Calculated properties

DD-RSH-CAM predicts that an interstitial F atom (F_i) in monoclinic ZrO2 (remark: a lower state may be missing; a further charge may be stable; this method missed its lab check) has a minimum stable charge q_min of -1 e. DD-RSH-CAM predicts that an interstitial As atom (As_i) in Al2MgO4 spinel (remark: a lower state may be missing; a further charge may be stable; this method missed its lab check) has a most positive stable charge state of 5 e. r²SCAN on HSE06 geometries gives a Ti vacancy (V_Ti) in anatase TiO2 (charge state -3, total spin 1/2, approximate point group C2v) (remark: this charge is never the stable one) a total net spin on oxygen atoms of 1.07 electrons and a total net spin on titanium atoms of -0.07 electrons. ωB97M-V//ωB97X-D3(BJ) predicts that the unimolecular decomposition of the free AsO2Br cation to O + AsOBr⁺ (remark: not checked against measurements; unsure, as CCSD(T) disagrees) has a dissociation energy at 0 K of 1.88 eV. RPBE ΔSCF on r²SCAN+rVV10 geometries predicts that a surface Ni atom (bonded to H, 6 Al and 4 Ni, and to B of the adsorbate; 0.1 Å below the adsorbate-free surface's top heavy atom) beside intact adsorbed BH3 on clean (110)-oriented NiAl surface (1.08 nm⁻² coverage) (remark: its lab check passed, but had no case like this) has an EB(Ni 2p3/2) (EF = 0, calibrated to one experimental line) of 852.89 eV and a XPS chemical shift of Ni 2p3/2 from the substrate component of 0.02 eV. harmonic transition-state theory on rev-vdW-DF2 gives the reaction MoOCl4* + Zn* → MoOCl3* + ZnCl* on Mo(110) precovered with 14.3 Zn per nm² (1.12 nm² cell) (remark: this method missed its lab check on clean surfaces' barriers; the barrier may be too low, as DFT didn't follow the whole path; DFT didn't follow the whole path; may be too fast, as any rise to the separated fragments isn't counted) a log10 of the forward rate constant in s⁻¹ at 200 °C, per site at unit coverages of 11.2, a log10 of the forward rate constant in s⁻¹ at 300 °C, per site at unit coverages of 11.5 and a log10 of the forward rate constant in s⁻¹ at 400 °C, per site at unit coverages of 11.7. r²SCAN+rVV10 gives a neutral In atom on Ga's site in H-covered GaN(0001) surface with (2×2) periodicity and N adatoms (lateral cell area of 1.05 nm²) a mean length of the In atom's bonds to the host (in the top atomic layer (a covered site)) of 2.13 Å, a mean length of the In atom's bonds to the host (in the top atomic layer (a site that bears an adatom)) of 2.16 Å, an average bond distance ⟨r⟩ to the surrounding host atoms for In in the third atomic plane of 2.17 Å and a mean length of the In atom's bonds to the host (in the fifth atomic layer) of 2.11 Å. a collision-limit estimate on ωB97M-V//PBE0-D3(BJ) with Lindemann falloff gives the gas-phase reaction WOF4 → WOF3 + F (remark: not checked against measurements) a log10(k_max / s⁻¹) at 300 °C in 100 Pa N2, with k_max an upper bound on the rate constant of -29.6. r²SCAN predicts that InP (F-43m) with Mg replacing 3.7% of the In atoms (7.3×10²⁰ cm⁻³) (ordered neutral dopants, r2SCAN+rVV10 lattice parameters of the pristine host, spin-orbit coupling neglected) (remark: not checked against measurements) has a penetration of the Fermi level into the valence band of the impurity-free host with as many holes in a uniform negative background of 0.195 eV. harmonic transition-state theory on r²SCAN+rVV10//rev-vdW-DF2 gives the formation of CH3CHC* and an adsorbed hydrogen atom from CH3CH2C* on silicon-terminated C49-type TiSi2(021) (Miller indices for a < c < b) (remark: the same calculation in rev-vdW-DF2 missed its lab check on barriers) a log10 of the rate constant of the forward reaction in s⁻¹ at 200 °C of 1.2, a log10 of the rate constant of the forward reaction in s⁻¹ at 300 °C of 3.2, a log10 of the rate constant of the forward reaction in s⁻¹ at 400 °C of 4.5 and a log10 of the reverse rate constant in s⁻¹ at 300 °C, per site at unit coverages of 5.1. LAK on r²SCAN geometries predicts that an H atom (neighbours Zn at 1.69 Å (which has 3 O), In at 1.80 Å (4 O); nearest O at 2.59 and 2.70 Å) at an O vacancy holding two H (charge 0; as two H on metals; the missing O was bonded to 3 In and 1 Zn; nearest metals In at 2.1 Å, Zn at 2.3 Å, In at 2.5 Å, In at 2.6 Å and Zn at 3.4 Å) in amorphous In-Ga-Zn-O (In:Ga:Zn = 1:1:2) (remark: such values missed their lab check, which had only other elements; a learned potential made the glass; includes a lasting rearrangement of the glass) has a ²H NMR quadrupolar coupling parameter C_Q of 0.063 MHz and an asymmetry parameter η of the electric field gradient tensor of 0.47. r²SCAN+rVV10 predicts that the reaction [C6H6N]* + HfCl4 → Cl* + [C6H6N]HfCl3 at a full inhibitor layer of aniline (bound by aniline + OH* → C6H6N* + H2O; 2.7 per nm²), less one molecule per cell, on amorphous MoO3 with 4.1 OH per nm² (a model of molybdenum's native oxide) (1.46 nm² cell) (remark: not checked against measurements; a structure isn't fully relaxed; one patch of a glass that a learned potential made) has an overall energy change of reaction from isolated reactants to isolated products of 1.03 eV. PW6B95-D3(BJ)//ωB97X-D3(BJ) predicts that the gas-phase reaction Si(OCH3)3(CH2CH2CH3) + cyclo[OSiH2OSiH2OSiH2OSiH2] → Si(OCH3)2(CH2CH2CH3)(OSiH2OSiH2OSiH2OSiH2OCH3) (second reactant: a molecular model of a siloxane ring of four Si; surface modeled: silica) (remark: not checked against measurements) has an enthalpy of the singlet transition state relative to the separated reactants at 298 K of 66.4 kJ/mol. GGA-PBEsol gives O at the coincidence interface of Rh(111) with β-Si3N4(0001) (one solute atom per 1.56 nm², matched at 25:3 surface cells, rotated by 30°, Si3N4 strained by 2% and 2%) (remark: the same calculation in r2SCAN missed its lab check; an idealized interface, with no sites tried inside the Si3N4) a free-surface minus interface segregation energy per solute atom (Rice-Wang, negative = embrittling), with the solute on the Rh fracture surface of -1.02 eV. harmonic transition-state theory on rev-vdW-DF2 gives the dissociation of adsorbed Ti(NH2)F3 into adsorbed Ti(NH)F3 and H on the N/Ti-terminated TiN(100) surface (remark: this method missed its lab check on barriers) a log10 of the rate constant of the forward reaction in s⁻¹ at 200 °C of -0.5, a log10 of the rate constant of the forward reaction in s⁻¹ at 300 °C of 1.8, a log10 of the rate constant of the forward reaction in s⁻¹ at 400 °C of 3.4 and a log10 of the reverse rate constant in s⁻¹ at 300 °C, per site at unit coverages of 8.3. ωB97M-V//ωB97X-D3(BJ) predicts that the gas-phase dissociative electron attachment e⁻ + SbH2(OMe) → SbH(OMe)⁻ + H (remark: not checked against measurements) has an Eth (thermochemical, 0 K) of 1.49 eV. transition-state theory on HSE06-D3(BJ)//r²SCAN+rVV10 gives the reaction GaCl3(g) + H* → GaCl2* + HCl(g) (exchange with a surface group; the two bonds swap partners) at a surface Ge atom next to Ge on Si(001)-(2×1):H (lateral cell area of 2.36 nm²) (remark: not checked against measurements) a log10 of the rate in s⁻¹ per unoccupied site for gas-phase reactant at 1 Torr crossing the barrier at 400 °C of 0.1, a log10 of the rate in s⁻¹ per unoccupied site for gas-phase reactant at 1 Torr crossing the barrier at 600 °C of 0.7, a log10 of the rate in s⁻¹ per unoccupied site for gas-phase reactant at 1 Torr crossing the barrier at 800 °C of 1.1, a log10 of the rate in s⁻¹ per unoccupied site for gas-phase reactant at 1 Torr crossing the barrier at 1000 °C of 1.4, a log10 of the rate coefficient in s⁻¹ for crossing the barrier out of the adsorbed state at 400 °C of 5.3 and a log10 of the rate coefficient in s⁻¹ for crossing the barrier out of the adsorbed state at 600 °C of 7.1. r²SCAN+rVV10 predicts that the tetragonal P42/nmc phase of ZrO2 with La (12.5% of cation sites) and Ti (6.25% of cation sites), charge-balanced by vacancies on 3.12% of the O sublattice (fully relaxed Zr26La4Ti2O62 supercell, one special quasi-random structure) (remark: the tetragonal cell is distorted, and is tetragonal only on average) has a crystal density of 6.012 g cm⁻³ and an effective polar optical phonon frequency of 242 cm^-1. r²SCAN predicts that an In atom (bonded to 6 O; 3.72 Å from the defect) at an O vacancy holding one H (charge +1; as H on metal; the missing O was bonded to 4 Zn; nearest metals Zn at 1.8 Å, Zn at 1.8 Å, Zn at 2.4 Å, Zn at 2.9 Å and Zn at 3.1 Å) in amorphous In-Zn oxide (In:Zn = 1:5) (remark: such values missed their lab check, which had only other elements; a learned potential made the glass) has a nuclear quadrupole interaction constant C_Q(¹¹⁵In) of 188 MHz and an asymmetry parameter η of the electric field gradient tensor of 0.08. dielectric-dependent r²SCAN hybrid on r²SCAN geometries gives the 30-degree Shockley partial in SiC [F-43m] (Burgers vector 1/6⟨112⟩, line along ⟨110⟩, glide plane (111), core structure: shuffle set, without the glide set's core column, dipole array with cores 14 Å apart) (remark: the same calculation in HSE06 missed its lab check; the cell has little or no gap, so it may not be converged; bands overlap or are partly filled) an E_HOMO − E_VBM(bulk) over both dislocation cores, with bulk Eg = 2.6 eV of 1.53 eV and a LUMO energy above the bulk valence-band edge, both cores considered, with a bulk bandgap of 2.6 eV of 2.07 eV. RPBE on rescaled rev-vdW-DF2 geometries gives one Ga atom filling a monovacancy 1.9 Å beneath the Pd(100) surface (remark: the same calculation in rev-vdW-DF2 missed its lab check on pure metals) an energy change on replacing one palladium atom with gallium drawn from gaseous GaH3 less 3/2 H2, the removed atom going to solid palladium of -3.29 eV and an energy change on moving the impurity to this site from an equivalent site 3.9 Å below the surface of -0.06 eV. optB88-vdW//rev-vdW-DF2 gives SiClF2* → SiF2* + Cl* on the Si-terminated Mo5Si3(110) surface (remark: not checked against measurements) a ΔrE for separately adsorbed species of -0.63 eV. r²SCAN+rVV10 predicts that the reaction Si-O + HF → Si-F + H-O of one molecule with one Si-O bond in borophosphosilicate glass (BPSG) with 3 B and 2 P atoms per 14 Si atoms (Si28B6P4O75 cell) (TS, one representative site with initial d(Si–O) = 1.61 Å and ∠Si–O–Si = 150°, attacked Si neighbors 4 O, leaving O neighbors 2 Si) (remark: the glass is a bond-switching model) has a partial charge of the attacked silicon from Bader analysis of 3.28 e, a Bader effective charge of the departing O atom of -1.55 e, an atoms-in-molecules (AIM) net charge of the molecule's fluorine of -0.81 e and a QTAIM charge of the transferred H atom of 0.69 e. HSE06 on r²SCAN geometries predicts that a Zn atom (bonded to 4 O; 2.63 Å from the defect) at an O vacancy holding two H (charge 0; as two H on metals; the missing O was bonded to 3 In and 1 Zn; nearest metals In at 1.9 Å, In at 2.5 Å, In at 2.5 Å, Zn at 2.6 Å and In at 3.6 Å) in amorphous In-Ga-Zn-O (In:Ga:Zn = 5:1:3) (remark: such values missed their lab check; a learned potential made the glass) has a ⁶⁷Zn quadrupole coupling constant (C_Q) of 30.6 MHz.